First-principles data

PBEsol+U+V (U and V by linear response) predicts that F6IrK4Mg2O6Ti (space group I4/mmm) (element: Ir) has a largest moment of an atom by PBEsol+U+V of 0.94 μB.

PBEsol+U+V (U and V by linear response) gives AlCr4LiO6 (space group C222) (element: Cr) a largest moment of an atom by PBEsol+U+V of 3.01 μB.

PBEsol+U+V (U and V by linear response) predicts that Fe2O(PO4) (space group C2/c) (element: Fe) has a largest moment of an atom by PBEsol+U+V of 3.94 μB.